Simulation summary

Formula	Space group	System	Method	Remark	Result
H-saturated Si(100)-2×1 (two H per dimer, one on each Si)	-	band of the symmetric Si-Cl stretch of Cl bonded to Si (mixed with the Si-Si stretch of Si bonded to three Cl and Si; motion of the slab's own bonds; one mode per cell) at the reacting site after the step Si-H* + SiCl4 → Si-SiCl3* + HCl, supercell cross-section 1.2 nm²	r²SCAN+rVV10	the product may have lower forms	d_avg of the bonds involved in the stretching mode 2.049 Å; Cartesian spring constant between the bonded atoms along the internuclear axis 14.5 eV/Å²
reaction Ni(CH2CHCH2)(Cp)* → Ni(cyclo[CCHCHCHCH])(CH2CHCH2)* + H* on Si-terminated NiSi2(111) precovered with 5.2 CH2CHCH2 per nm²	-	cell cross-section 1.15 nm^2	RPBE//rev-vdW-DF2	the surface itself rearranges; the layer rearranges into a lower form than its reference; the layer has a lower arrangement that the search missed; the saddle has no imaginary mode on a rigid slab; counts from the reactant's rearranged layer; the search may have missed a lower arrangement of the layer; a lower path may have been missed; the reactant is unbound in this method, so this means little	transition-state energy relative to the adsorbed reactant 2.93 eV
amorphous SiO_x network with stoichiometry x = 1.5 (represented by Si44O66)	-	reaction Si-O + NH3 → Si-NH2 + H-O of one molecule with one Si-O bond, single site chosen for a low-energy product: bond length 1.63 Å, Si under attack with 4 O neighbors, departing O with 2 Si neighbors and a bond angle of 153°	r²SCAN+rVV10	not checked against measurements; the glass is a bond-switching model	pre-reactive complex energy relative to the separated reactants (free molecule and empty glass) -0.40 eV
GaF3(01-12) carrying one additional GaF3 formula unit	-	reaction Ga* + 3 F* + Si(CH3)3(OCH3)(g) → GaF2(OCH3)(g) + SiF(CH3)3(g) at the added Ga atom (originally bonded to 6 F), 2.01 nm^2 surface supercell	RPBE//r²SCAN+rVV10	r2SCAN+rVV10 missed its lab check on which materials etch	overall reaction energy per atom removed 0.58 eV
atomic boron adsorbed on the aluminum-terminated (100) surface of NiAl	-	1.5 × 10¹⁴ B atoms/cm², lowest-energy position	rev-vdW-DF2	-	lowest of the three B normal-mode frequencies in a rigid host 370 cm⁻¹; ν_mid(B) (middle of 3 modes, fixed host) 579 cm⁻¹; B vib. freq. (fixed host, max. of 3 modes) 583 cm⁻¹
SiH(OSiH3)(SiH3)-SiH3 as a cluster model of native oxide on Si, Si-Si bond oxidized by H2O2(aq) with HF(aq)	-	stepwise oxidation mechanism, with 3 additional explicit waters, etchant as a preformed complex at 1 M	r²SCAN-D4/SMD//B3LYP-D4	this method missed its lab check; the change with temperature is unreliable	common logarithm of the transition-state theory (TST) rate per bond per second with 1 molar pre-associated etchant at 80 °C 1.3
monoclinic P21/c Hf0.5Zr0.5O2 co-doped with Ba (3.12%) and Ta (6.25%) on the cation sublattice	-	fully relaxed Zr15Hf14Ta2BaO64 supercell, one special quasi-random structure	DFT-LDA	not checked against measurements	mean optical dielectric constant 5.23
a-Ga-Zn-O (cation ratio Ga:Zn = 1:1)	-	Ga atom (bonded to 4 O; 2.96 Å from the defect) at interstitial H (charge -1; as a hydroxyl; nearest metals Zn at 2.6 Å, Ga at 2.6 Å, Zn at 2.7 Å, Zn at 2.8 Å and Ga at 2.9 Å)	HSE06 on r²SCAN geometries	such values missed their lab check; a learned potential made the glass; metals trap two of the electrons	⁷¹Ga quadrupole coupling constant (C_Q) -25.0 MHz
monoclinic HfO2	-	complex formed by interstitial nitrogen and silicon at the hafnium position, defect charge +2, electron spin 1/2, point symmetry ~C1	r²SCAN on HSE06 geometries	-	N↑ − N↓ summed over all Hf atoms 0.03 electrons; N↑ − N↓ summed over all N atoms 0.57 electrons; N↑ − N↓ summed over all O atoms 0.40 electrons; N↑ − N↓ summed over all Si atoms 0.00 electrons
a-In-Zn-O (cation ratio In:Zn = 1:2)	-	nearest metal to an H on metal at an O vacancy holding two H (charge 0)	HSE06 ΔSCF on r²SCAN geometries	not checked against measurements; a learned potential made the glass; some sites include a lasting rearrangement of the glass	avg. ΔBE(Zn 2p) (13 Zn sites, vs. mean Zn BE of the defect-free film) 0.14 eV; lowest Zn 2p chemical shift from the mean zinc binding energy in the defect-free film (13 sites where the atom is zinc) -0.29 eV; ΔBE(Zn 2p) relative to the Zn mean in the defect-free film (max of 13 Zn sites) 0.76 eV; 1σ scatter in ΔEB(Zn 2p) over 13 sites where the atom is Zn 0.25 eV; ΔEB(Zn 2p) averaged over the 9 sites with a first coordination shell of 3 O and 1 H, measured from the mean Zn value in the film without defects 0.21 eV; ΔEB(Zn 2p) averaged over the 3 sites with a first coordination shell of 4 O and 1 H, measured from the mean Zn value in the film without defects 0.08 eV
reaction Cu(P(CH3)3)(Cp)* → Cu(Cp)* + P(CH3)3* on Al-terminated θ-CuAl2(001) precovered with 2.7 CH3CH(CH2)CH3 per nm²	-	cell cross-section 1.83 nm^2	harmonic transition-state theory on rev-vdW-DF2	this method missed its lab check on clean surfaces' barriers; the surface itself rearranges; the layer rearranges into a higher form than its reference, and a lower one may exist; the search may have missed a lower arrangement of the layer; may be too fast, as any rise to the separated fragments isn't counted	log10(sr) at 300 °C, with sr the reactive sticking coefficient without blocking by the layer 0.0
4H-SiC	-	magnesium at the silicon position, 4H polytype, charge -1, nearly C3v symmetry, local vibrational mode: the 3rd highest of 4, mostly of atoms other than the defect's Mg, in a phonon gap	r²SCAN	its lab check passed, but had no case like this	Δω_harm (²⁴Mg → ²⁶Mg at the defect Mg) -1.2 cm⁻¹; harmonic wavenumber shift on replacing ¹²C with ¹³C at a neighboring site 2.09 Å from the defect Mg atom -15.5 cm⁻¹
single scandium solute atom on a substitutional site 3.8 Å below the (100) surface of iridium	-	-	rev-vdW-DF2	the real surface reconstructs, unlike this one	Sc z-coordinate relative to the top atoms of the clean slab (positive towards vacuum) -3.77 Å; Sc displacement from the ideal lattice site 0.00 Å; shortest d(Sc–Ir) 2.74 Å; QTAIM charge of Sc 1.46 e; greatest distance moved by a host atom 0.06 Å
near-interface C dangling bond with three Si back-bonds at SiO2 on both polar faces of 4H-SiC, in model 4	-	0.7 Å into the 4H-SiC from interface 2, the C face, (000-1), of 4H-SiC against SiO2, total charge 0, reaction: C• + H2 → C-H + H	r²SCAN	one path at one site in one model; the same calculation in HSE06 missed its lab check	relative energy of the initial state (zero: separated neutral dangling bond and H2 gas molecule) 0.01 eV; ΔETS vs. DB⁰ + H2(g) 0.42 eV; formation energy of the final state from the neutral dangling bond and gas-phase H2 0.18 eV; total-energy change from separated reactants to separated products 0.26 eV
a-SiO2 carrying 1.4 free OH nm⁻²	-	reaction Si* + 2 In(CH3)3(g) → [2 In in Si's place, with 2 CH3 adsorbed]* + Si(CH3)4(g) at a top Si atom (originally bonded to 4 O), 1.45 nm^2 surface supercell	ωB97M-V//r²SCAN+rVV10	not checked against measurements; a state may be metastable; another Si also takes a fifth neighbour, which the equation doesn't show; one patch of a glass that a learned potential made; the site is in a strained three-membered ring; the surface is metastable, as it has a lower form	ΔE of the conversion reaction -1.76 eV
beta-Si3N4	P63/m	Sc on Si's site, charge 0, spin 1/2, about Cs symmetry, nucleus: Si with 4 N at 1.66 to 1.77 Å, 3.61 Å from the atom with the most spin, mean of 2 alike	PBEsol on HSE06 geometries	-	spin-up minus spin-down electron count in the atom's Voronoi cell 0.001 electrons